{"compound": "Ga2Ag3Mg2", "space_group": "Immm", "method": "r2SCAN", "hyperbolic bandwidth [eV]": 0.00, "interband ε_2 averaged over 800–2500 nm": 49}
{"compound": "SnZnHf4C2", "space_group": "P-6m2", "method": "r2SCAN", "hyperbolic bandwidth [eV]": 0.00, "interband ε_2 averaged over 800–2500 nm": 34}
{"compound": "CuRh3Mg4", "space_group": "I4/mmm", "method": "r2SCAN", "hyperbolic bandwidth [eV]": 0.00, "interband ε_2 averaged over 800–2500 nm": 35}
{"compound": "InRh3Y4", "space_group": "P4/mmm", "method": "r2SCAN", "hyperbolic bandwidth [eV]": 0.00, "interband ε_2 averaged over 800–2500 nm": 23}
{"compound": "Zn7Ni5Y", "space_group": "Imm2", "method": "r2SCAN", "hyperbolic bandwidth [eV]": 0.00, "interband ε_2 averaged over 800–2500 nm": 43}
{"compound": "Sc2Pd2In", "space_group": "Immm", "method": "r2SCAN", "hyperbolic bandwidth [eV]": 0.00, "interband ε_2 averaged over 800–2500 nm": 27}
{"compound": "Ga2ZnMg8", "space_group": "Immm", "method": "r2SCAN", "hyperbolic bandwidth [eV]": 0.00, "interband ε_2 averaged over 800–2500 nm": 48}
{"compound": "RhV2C", "space_group": "R-3m", "method": "r2SCAN", "hyperbolic bandwidth [eV]": 0.00, "interband ε_2 averaged over 800–2500 nm": 50}
{"compound": "Pt2MgY", "space_group": "P4/mmm", "method": "r2SCAN", "hyperbolic bandwidth [eV]": 0.00, "interband ε_2 averaged over 800–2500 nm": 37}
{"compound": "In5Ag6Ca3", "space_group": "Immm", "method": "r2SCAN", "hyperbolic bandwidth [eV]": 0.00, "interband ε_2 averaged over 800–2500 nm": 45}
{"compound": "Y8AsP3Te4", "space_group": "R-3m", "method": "r²SCAN+rVV10", "hyperbolic bandwidth [eV]": 0.51, "interband ε_2 averaged over 800–2500 nm": 3.5}
{"compound": "HfMgY2", "space_group": "P4/mmm", "method": "r2SCAN", "hyperbolic bandwidth [eV]": 0.00, "interband ε_2 averaged over 800–2500 nm": 40}